Computed values

At the HISS level, a-HfO2/a-InGa3Zn2O8 interface with a nearby oxygen vacancy (0.1 Å into the amorphous HfO2 from interface 2, at a site bonded to 2 Hf + 1 In + 1 Zn, Fermi level at the VBM of amorphous InGa3Zn2O8, against O2 molecules) (remark: one site in one model; the defect moves or rebonds away from this site; not converged with the cell's size; a lower structure may be missing; not checked against measurements) shows an E_f (q = +2) of -4.12 eV.
According to optB88-vdW//rev-vdW-DF2, Al(CH3)F on Al-terminated gamma-TiAl(110) (remark: the same calculation in rev-vdW-DF2 missed its lab check) has a formation energy referenced to solid Al and gas-phase CH4, HF and H2 of -2.24 eV.
According to optB88-vdW//rev-vdW-DF2, SiCl2N(CH3)2 adsorbed on Co/Si-terminated CoSi(100) (remark: the same calculation in rev-vdW-DF2 missed its lab check) has a formation energy referenced to gas-phase CH4, NH3, SiH4, HCl and H2 of -2.42 eV.
At the r²SCAN+rVV10//rev-vdW-DF2 level, CCHCHC adsorbed on Ru(10-11) (remark: the same calculation in rev-vdW-DF2 missed its lab check) shows a ΔE_form (ref. CH4(g) and H2(g)) of 3.18 eV.
According to DFT-r2SCAN, chlorine substituting for oxygen in amorphous InGaZnO4 (O site, d(O–Ga) = 1.83, 1.85 Å and d(O–Zn) = 1.96 Å in the pristine structure, E_F = E_CBM, chemical potentials from ½Cl2 and ½O2) (remark: a learned potential made the glass; not checked against measurements; one site in one model) has an E_f (q = +1) of 1.61 eV.
At the DFT-HSE06 level, hydrogen interstitial close to the amorphous Al2O3/amorphous InGa3Zn2O8 interface (within amorphous InGa3Zn2O8, 0.6 Å off interface 1, attached to 1 O in charge state q = +1, to 1 Ga and 1 Zn in charge state q = -1, electron chemical potential at the VBM of a-InGa3Zn2O8, H2 molecules as reference) (remark: one site in one model; its depth differs with its charge; not checked against measurements) shows an E_f (q = -1) of 4.04 eV.
According to r²SCAN+rVV10//rev-vdW-DF2, MoCpCl2 adsorbed on Mo(110) (remark: the same calculation in rev-vdW-DF2 missed its lab check; some starts fell apart, so it may be short-lived) has a formation energy referenced to solid Mo and gas-phase CH4, HCl and H2 of 1.36 eV.
According to optB88-vdW//rev-vdW-DF2, NH adsorbed on Cu(111) (remark: the same calculation in rev-vdW-DF2 missed its lab check) has a ΔE_form (ref. NH3(g) and H2(g)) of 0.66 eV.
According to DFT-r2SCAN, an O vacancy near the interface of amorphous HfO2 on amorphous InGaZn4O7 (0.9 Å into the amorphous InGaZn4O7 from interface 2, at a site bonded to 1 Hf + 1 In + 2 Zn, Fermi level at the VBM of amorphous InGaZn4O7, against O2 molecules) (remark: one site in one model; not checked against measurements) has an E_f (q = +1) of 2.92 eV and an E_f (q = 0) of 3.80 eV.
According to optB88-vdW//rev-vdW-DF2, Si-terminated IrSi(011) slab (axes b < a < c) carrying adsorbed SiICH2CHCH2 (remark: the same calculation in rev-vdW-DF2 missed its lab check) has a formation energy w.r.t. CH4(g) + SiH4(g) + HI(g) + H2(g) of -0.18 eV.
According to rev-vdW-DF2, SiH2CH3 on Si-terminated NiSi2(111) (remark: this method missed its lab check) has a formation energy relative to CH4(g), SiH4(g) and H2(g) of -0.49 eV.
According to DFT-r2SCAN, nitrogen substituting for oxygen in amorphous indium gallium zinc oxide (In:Ga:Zn = 2:1:3) (O site, d(O–Zn) = 1.85, 2.10 Å and d(O–In) = 2.15 Å in the pristine structure, E_F = E_CBM, chemical potentials from ½N2 and ½O2) (remark: a learned potential made the glass; not checked against measurements, and a related check on crystals missed; a single hole may be bound too weakly; one site in one model) has an E_f (q = 0) of 4.51 eV.
According to HISS, an interstitial H2 molecule in amorphous In-Ga-Zn oxide (In:Ga:Zn = 1:3:6) (mean over sites beside voids, Fermi level at the conduction band minimum, against H2 gas) (remark: a learned potential made the glass; not checked against measurements) has an E_form (molecular H2, charge 0) of 0.09 eV.
According to DFT-r2SCAN, interstitial oxygen in amorphous Ga2O3 (E_F = E_c, μ = ½E(O2), O_a–O_b peroxo species when q = 0, r(O_a–Ga) = 1.88, 2.15 Å, r(O_b–Ga) = 1.98, 2.08 Å) (remark: a learned potential made the glass; not checked against measurements, and a related check on crystals missed; a single hole may be bound too weakly; one site in one model) has an E_f (q = -1) of -0.62 eV.
At the HSE06 (relaxed in HSE06) level, interstitial Cl in amorphous In-Zn-O with an In/Zn atomic ratio of 1/5 (site where the -1 charge state is a chloride anion, Cl coordinated to three Zn atoms at 2.38, 2.44 and 2.66 Å, E_F at the conduction band edge, with respect to 1/2 Cl2) (remark: a learned potential made the glass; not checked against measurements; one site in one model; includes a lasting rearrangement of the glass) shows an E_f (q = -1) of -0.50 eV.
According to optB88-vdW//rev-vdW-DF2, CHCCHCHC adsorbed on the W(110) surface (remark: the same calculation in rev-vdW-DF2 missed its lab check) has a ΔE_form (ref. CH4(g) and H2(g)) of 3.00 eV.